| Compound | Symmetry | System | Functional | Remark | net spin magnetic moment per cell [Bohr magnetons] | Highest spin moment of any atom [Bohr magnetons] |
|---|---|---|---|---|---|---|
| monoclinic HfO2 | P21/c, monoclinic | point defect Bi_Hf, substituted fraction x = 1/8 | GGA-PBEsol | - | 0.995 | 0.169 |
| MgCd2Se3 | P21 | Cu substituting for Mg, 1 in 4 | GGA-PBEsol | doubtful | 0.425 | 0.123 |
| Zr2GeSiO8 | Cmm2, orthorhombic | point defect Vac_Zr (q = 0) (site 2 of 2), 24-atom supercell | r²SCAN | - | 4 | 0.593 |
| S | P3121, trigonal | point defect Br_S, substituted fraction x = 1/27 | AM05 | - | 1 | 0.217 |
| powellite (CaMoO4) | - | point defect N_O, N doping level: 12.5% | MS2 | - | 1 | 0.501 |
| In2GaPAs2 | Imm2 | Cd substituting for In (next to 4 As), 1 in 10 | GGA-PBEsol | doubtful | 0.188 | 0.014 |
| Co2GeSi | P21 | neutral Ge vacancy (next to 7 Co, 3 Ge and 3 Si), 32-atom cell | GGA-PBE | doubtful: the moment doesn't fit the electron count, so bands are partly filled on this k-mesh | 3.747 | 0.593 |
| Li2TaNbO6 | R3, rhombohedral | point defect Vac_Li (q = 0) (site 1 of 2), 40-atom supercell | r²SCAN | - | 1 | 0.143 |
| calcite-type GaBO3 | R-3c | neutral B vacancy, 40-atom cell | LAK | - | 3 | 0.777 |
| Al2GaN3 | P3m1, trigonal | point defect Mg_Al (site 1 of 4), substituted fraction x = 1/16 | GGA-PBEsol | doubtful: the moment doesn't fit the electron count, so bands are partly filled on this k-mesh | 0.626 | 0.100 |
| cubic BaTiO3 | - | point defect Vac_Ba (q = 0), 40-atom supercell | LDA | doubtful | 0.420 | 0.018 |
| ordered W0.5Mo0.5O3 | P4mm, tetragonal | substitutional vanadium impurity at the Mo site, substituted fraction x = 1/4 | GGA-PBE | doubtful | 0.105 | 0.007 |